{"formula": "FrKBr2", "sg": "R-3m", "xc": "HSE12", "calculated band gap [eV]": 5.46}
{"formula": "CaAuMgSi2", "sg": "I-4m2, No. 119", "xc": "PET-MAD-S 1.6 (machine-learned potential)", "elastic constant C44 [GPa]": 45.82, "Poisson's ratio (Hill average)": 0.260, "longitudinal speed of sound in a polycrystal [km/s]": 4.917, "transverse speed of sound in a polycrystal [km/s]": 2.799, "elastic Debye temperature [K]": 344.6}
{"formula": "MgTe (magnesium telluride)", "sg": "P42/mnm, No. 136", "case": "0.5 GPa", "xc": "LDA", "static permittivity": 7.5, "observed": "MgTe (β, wurtzite, P63mc) at ambient pressure: static permittivity 6.1"}
{"formula": "CsLiZrBr4Cl2", "sg": "C2", "xc": "r2SCAN", "volume [Å³/atom]": 36.1}
{"formula": "NiPtCu8", "sg": "P4/m, No. 83", "xc": "r2SCAN+rVV10+SOC", "volume [Å³/atom]": 11.6}
{"formula": "Mg4CuSi", "sg": "I422", "xc": "HSE06", "volume [Å³/atom]": 18.7}
{"formula": "La2IrAg", "sg": "P4/mmm, No. 123", "xc": "MACE-MPA-0 (machine-learned potential)", "bulk modulus [GPa]": 74}
{"formula": "CaLa2CuAl3Ge2", "sg": "Amm2", "xc": "r2SCAN+SOC", "volume [Å³/atom]": 22.0}
{"formula": "HfNb2Au9", "sg": "P-3m1", "case": "on the lattice of Nb2VAu9", "xc": "r2SCAN", "mean distance from the Hf site to its 12 nearest neighbours [Å]": 2.936}
{"formula": "Mg2CdZnS4", "sg": "Amm2, No. 38", "xc": "PET-OMAD-S+D3(BJ) (machine-learned potential)", "lowest optical phonon at the zone centre (negative if imaginary) [cm⁻¹]": 42.23, "mean lattice thermal conductivity at 300 K [W/(m K)]": 6.986, "mean lattice thermal conductivity at 300 K with a single isotope of each element [W/(m K)]": 7.188}
{"formula": "HfZrS3Te", "sg": "Cm, No. 8", "case": "(100) plane strained biaxially by -0.75%", "xc": "r2SCAN+D3(BJ)", "lattice constant a [Å]": 14.13, "lattice constant b [Å]": 3.706, "lattice constant c [Å]": 6.394, "density [g/cm³]": 5.487, "mean distance to the nearest neighbour [Å]": 2.588, "shortest distance from S to its first shell of neighbours [Å]": 2.512}
{"formula": "Ba4BiSb3O10", "sg": "P1", "xc": "optB86b-vdW", "calculated band gap [eV]": 1.91}
{"formula": "RuNiAgAl2", "sg": "I4mm, No. 107", "case": "+2.25% biaxial strain parallel to (001), zero out-of-plane strain", "xc": "PET-OMat-S (machine-learned potential)", "energy relative to the unstrained cell [meV/atom]": 13.73, "mean in-plane stress, positive in tension [GPa]": 6.698}
{"formula": "Cs2SI4", "sg": "I4/mmm, No. 139", "xc": "r2SCAN+D4", "mean electron mass [m_e]": 0.59}
{"formula": "Au2Bi2O2SSe", "sg": "P4mm", "case": "on the lattice of Ag2Bi2O2SSe", "xc": "r2SCAN", "calculated band gap [eV]": 0.25}
{"formula": "CdGeN2 (cadmium germanium nitride)", "sg": "I-4m2, No. 119", "xc": "HSE06", "volume [Å³/atom]": 20.7}
{"formula": "Al2SeS", "sg": "P2/m", "xc": "WC", "calculated smallest direct gap [eV]": 1.579}
{"formula": "Ba4SbBr5", "sg": "Immm, No. 71", "xc": "r2SCAN", "volume [Å³/atom]": 42.5}
{"formula": "W2Nb2Te5Se3", "sg": "Pm, No. 6", "xc": "HSE06", "remark": "doubtful: it includes the strain energy of another functional's geometry", "energy of formation [eV/atom]": -0.47}
{"formula": "B20 PtAl", "sg": "P213, No. 198", "case": "under uniaxial strain of +1.2% in the [111] direction", "xc": "r2SCAN-L", "volume [Å³/atom]": 14.7}
{"formula": "CsTlO2", "sg": "R-3m, No. 166", "case": "(0001) plane strained biaxially by -2.25%", "xc": "r2SCAN+D3(BJ)-ATM", "lowest optical phonon at the zone centre (negative if imaginary) [cm⁻¹]": 53.25, "mean electronic relative permittivity": 4.983, "long-wavelength refractive index (mean over directions)": 2.232}
{"formula": "TiTa3Si2", "sg": "Fmm2", "case": "+1% biaxial strain in the (001) plane", "xc": "PBEsol", "volume [Å³/atom]": 15.8}
{"formula": "TaTiMo2", "sg": "Cmmm", "xc": "PET-OMat-S (machine-learned potential)", "volume [Å³/atom]": 16.5}
{"formula": "CoNi3Si8", "sg": "Pm-3m, No. 221", "xc": "PBEsol", "phonon-limited resistivity at 300 K [μΩ cm]": 8.2}
{"formula": "Ba2Sr2Cu", "sg": "P4/mmm", "xc": "rSCAN", "density of states within about 0.2 eV of the Fermi level [states/eV per atom]": 0.956}
{"formula": "V2TiSiC4", "sg": "P3m1", "case": "+2.25% uniaxial strain along [0001]", "xc": "LDA", "volume [Å³/atom]": 11.2}
{"formula": "graphite (carbon)", "sg": "P63/mmc, No. 194", "xc": "GFN1-xTB (tight binding)", "lowest optical phonon at the zone centre (negative if imaginary) [cm⁻¹]": 22.15}
{"formula": "Cd2AgSn", "sg": "F-43m, No. 216", "xc": "PET-OMAD-S (machine-learned potential)", "lowest optical phonon at the zone centre (negative if imaginary) [cm⁻¹]": 63.28}
{"formula": "IrRuCuAl", "sg": "F-43m, No. 216", "xc": "PBEsol", "density of states within about 0.2 eV of the Fermi level [states/eV per atom]": 1.144, "mean Fermi velocity [10⁵ m/s]": 3.389, "shear modulus (Hill average) [GPa]": 109.1, "Young's modulus (Hill average) [GPa]": 284.5, "elastic constant C11 [GPa]": 318.3, "elastic constant C12 [GPa]": 204.7}
{"formula": "Mg4AgCu", "sg": "I422", "xc": "PBEsol", "resistivity from phonons at 300 K (in the basal plane) [μΩ cm]": 4.422, "resistivity from phonons at 300 K (along c) [μΩ cm]": 5.552, "electron-phonon coupling constant λ": 0.233, "electrons' mean free path at 300 K [nm]": 23.51}
{"formula": "CaCuZnAl", "sg": "R3m, No. 160", "xc": "r2SCAN", "energy of formation [eV/atom]": -0.28}
{"formula": "tetragonal perovskite lead(II) titanate", "case": "under uniaxial strain of -3.6% in the [100] direction", "xc": "SevenNet-0 (machine-learned potential)", "energy relative to the unstrained cell [meV/atom]": 6.041, "uniaxial stress, positive in tension [GPa]": -3.638}